{"formula": "β-cobalt pyroarsenate", "sg": "C2/m, monoclinic", "case": "(110) slab, 5.0 Å film", "xc": "HISS", "EA [eV]": 3.84}
{"formula": "hexagonal Hf4InC2As", "sg": "P-6m2, hexagonal", "case": "(11-20) slab, 5.0 Å film", "xc": "PBEsol", "near-Fermi-level density of states (DOS, window half-width ≈ 0.2 eV) [states/eV per atom]": 0.631}
{"formula": "La6In2N", "sg": "Fm-3m", "xc": "PET-OMat-S (machine-learned potential)", "mean atomic volume [Å³/atom]": 30.3}
{"formula": "rhombohedral Zr-Au-Cu-Ni compound ZrAuCuNi3", "sg": "R3m, rhombohedral", "xc": "SevenNet-0 (machine-learned potential)", "aggregate shear-wave velocity V_S [km s⁻¹]": 2.190, "Debye temperature from elastic constants [K]": 307.7}
{"formula": "triclinic Na6Ca3Ge3Se2Br16", "sg": "P1, triclinic", "case": "middle pair", "xc": "HSE06", "unit-cell edge length a [angstrom]": 7.425, "unit-cell parameter b [angstrom]": 7.394, "lattice constant c [angstrom]": 19.42, "shortest Se–Se distance [angstrom]": 2.385}
{"formula": "rhombohedral Sn2Se3 (tin sesquiselenide)", "sg": "R-3c, rhombohedral", "case": "(0001) slab, 9.7 Å film", "xc": "r²SCAN", "⟨d_NN⟩ [angstrom]": 2.743, "slab thickness d between the centres of the outermost atoms [angstrom]": 8.456, "minimum interatomic distance [angstrom]": 2.694}
{"formula": "Ba2Au3Si", "sg": "Pmm2", "case": "neutral Au vacancy (next to 2 Si), 24-atom cell", "xc": "PBEsol", "near-Fermi-level density of states (DOS, window half-width ≈ 0.4 eV) [states/eV per atom]": 0.586}
{"formula": "tetragonal Mg-Au-Bi compound Mg2Au3Bi", "sg": "P4/mmm, tetragonal", "case": "(110) slab, 4.7 Å film", "xc": "r²SCAN", "remark": "doubtful", "work function Φ [eV]": 3.94}
{"formula": "CaLa2CoBi", "sg": "P2/m", "case": "Ce substituting for La, 1 in 12", "xc": "MACE-MPA-0 (machine-learned potential)", "energy of substitution [eV]": -0.06}
{"formula": "Sr3PbTe4", "sg": "P4/mmm", "xc": "PBEsol", "C13 [GPa]": 9.81, "C33 [GPa]": 91.85, "C44 [GPa]": 12.85, "Poisson's ratio (Voigt–Reuss–Hill average)": 0.258, "polycrystalline longitudinal sound velocity [km s⁻¹]": 3.407, "aggregate shear-wave velocity V_S [km s⁻¹]": 1.946}
{"formula": "Ca3LaAl8", "sg": "R3m", "case": "Ta substituting for Ca (next to 12 Al, 3 Ca and 1 La), 16.7% Ta", "xc": "vdW-DF-cx", "near-Fermi-level density of states (DOS, window half-width ≈ 0.4 eV) [states/eV per atom]": 0.515}
{"formula": "trigonal lanthanum bismuth sulfide La3Bi2S", "sg": "P-3m1, trigonal", "case": "(11-20) slab, 4.5 Å film", "xc": "HSE06", "near-Fermi-level density of states (DOS, window half-width ≈ 0.2 eV) [states/eV per atom]": 0.377}
{"formula": "trigonal Zr-Pd-Zn-Al compound Zr2Pd4ZnAl", "sg": "P-3m1, trigonal", "xc": "PET-OMat-S (machine-learned potential)", "bulk elastic modulus [GPa]": 139}
{"formula": "Ga2SeS", "case": "neutral S-on-Ga antisite (next to 1 Ga, 2 S and 1 Se) in a sheet, 32-atom cell", "xc": "HISS", "remark": "doubtful", "EA [eV]": 4.91}
{"formula": "tetragonal Co-Ni compound Co2Ni3", "sg": "I4/mmm, tetragonal", "xc": "r2SCAN+rVV10", "remark": "doubtful: it includes the strain energy of another functional's geometry", "E_f [eV/atom]": -0.02}
{"formula": "tetragonal Nb-Ru-Al compound NbRu3Al2", "sg": "P4/mmm, tetragonal", "xc": "r²SCAN", "near-Fermi-level density of states (DOS, window half-width ≈ 0.4 eV) [states/eV per atom]": 0.415}
{"formula": "rhombohedral Ga6PAs5", "sg": "R3, rhombohedral", "case": "neutral antisite P on the Ga sublattice (site 1 of 4), 24-atom cell", "xc": "HSE06", "computed largest energy gap near the Fermi level [eV]": 0.458, "computed E_gap (HOMO-LUMO) [eV]": 0.258}
{"formula": "triclinic In4Ga3As2Sb5", "sg": "P1, triclinic", "case": "neutral antisite In on the As sublattice (next to 4 Ga and 2 In), 28-atom cell", "xc": "PBEsol", "near-Fermi-level density of states (DOS, window half-width ≈ 0.4 eV) [states/eV per atom]": 0.472}
{"formula": "potassium copper chloride KCuCl2", "case": "slab cut parallel to the (11-20) plane, about 10 Å thick (on the ordered crystal's own axes), with Rb for the outermost K", "xc": "LDA", "computed minimum direct band gap [eV]": 2.993}
{"formula": "TiCu6GeSe8", "sg": "I-4m2", "case": "Te substituting for Se (next to 3 Cu and 1 Ti), 1 in 16", "xc": "r2SCAN+SOC", "near-Fermi-level density of states (DOS, window half-width ≈ 0.4 eV) [states/eV per atom]": 0.534}
{"formula": "tetragonal BaTiO3", "sg": "P4mm", "case": "neutral O vacancy (next to 1 Ti), 30-atom cell", "xc": "PBEsol", "remark": "doubtful: the moment doesn't fit the electron count, so bands are partly filled on this k-mesh", "total magnetization of the cell [Bohr magnetons]": 1.149, "max. atomic spin moment m_s [Bohr magnetons]": 0.123}
{"formula": "hexagonal Zr-Ag-In compound Zr5AgIn3", "sg": "P63/mcm, hexagonal", "case": "neutral Zr vacancy (14-fold site), 36-atom cell", "xc": "r²SCAN", "near-Fermi-level density of states (DOS, window half-width ≈ 0.4 eV) [states/eV per atom]": 0.800}
{"formula": "orthorhombic MgS (magnesium sulfide)", "sg": "Cmc21, orthorhombic", "xc": "r²SCAN", "Debye temperature from elastic constants [K]": 377.7}
{"formula": "hexagonal rubidium potassium sodium arsenide Rb4KNaAs2", "sg": "P-6m2, hexagonal", "xc": "LDA", "remark": "doubtful: it includes the strain energy of another functional's geometry", "E_f [eV/atom]": -0.44}
{"formula": "monoclinic Ir-Cu-Al compound Ir2Cu3Al5", "sg": "C2/m, monoclinic", "xc": "PBEsol", "mean atomic volume [Å³/atom]": 14.2}
{"formula": "tetragonal yttrium bismuth oxide Y2BiO2", "sg": "I4/mmm, tetragonal", "case": "Zr on the Y site, 1 in 10", "xc": "r²SCAN", "remark": "doubtful: it includes the strain energy of another functional's geometry", "energy of substitution [eV]": 1.12}
{"formula": "Sc3CuAl2", "sg": "P4/mmm", "xc": "PBEsol", "remark": "without LO-TO splitting", "top zone-centre optical mode [cm-1]": 291}
{"formula": "tetragonal Cr-Ga-Al compound CrGaAl2", "sg": "I4/mmm, tetragonal", "case": "neutral antisite Ga on the Cr sublattice, 32-atom cell, from the pure elements", "xc": "SevenNet-0 (machine-learned potential)", "formation energy E_f [eV]": 0.86}
{"formula": "tetragonal tantalum chromium nitride Ta3Cr5N4", "sg": "P4mm, tetragonal", "case": "Mo on the Cr site (site 5 of 5), 10% Mo", "xc": "PBEsol", "remark": "doubtful", "near-Fermi-level density of states (DOS, window half-width ≈ 0.4 eV) [states/eV per atom]": 0.401, "spin polarization near the Fermi level [%]": 5.98, "total magnetization of the cell [Bohr magnetons]": 3.308, "max. atomic spin moment m_s [Bohr magnetons]": 1.987}
{"formula": "tetragonal Mn-Fe-Co compound MnFeCo2", "sg": "P4/mmm, tetragonal", "xc": "r2SCAN+rVV10", "near-Fermi-level density of states (DOS, window half-width ≈ 0.4 eV) [states/eV per atom]": 0.499, "spin polarization near the Fermi level [%]": 22.57, "max. atomic spin moment m_s [Bohr magnetons]": 3.166}
{"formula": "orthorhombic Ag-Cu-Au compound Ag12CuAu", "sg": "Cmmm, orthorhombic", "xc": "GFN1-xTB (tight binding)", "mean atomic volume [Å³/atom]": 18.6}
{"formula": "hexagonal Ba-Pt-Cu compound BaPt3Cu2", "sg": "P6/mmm, hexagonal", "case": "Rb on the Ba site, 1 in 6", "xc": "optPBE-vdW", "near-Fermi-level density of states (DOS, window half-width ≈ 0.4 eV) [states/eV per atom]": 0.560}